Calculated properties

GGA-PBE gives VMoB4 in P-6m2 a density of states within about 0.4 eV of the Fermi level of 0.318 states/eV per atom.
GGA-PBE gives the scandium barium gold oxide ScBa2Au3O7 in Pmmm, No. 47 (at 8 gigapascals) a density of states within about 0.4 eV of the Fermi level of 0.141 states/eV per atom.